With PET-OMat-S (machine-learned potential), we obtain for TaWCo [P3m1] a C$_{11}$ of 275.2 GPa, a C$_{12}$ of 256.9 GPa, a C$_{13}$ of 141.9 GPa, a C$_{33}$ of 381.4 GPa and a C$_{44}$ of -238.7 GPa.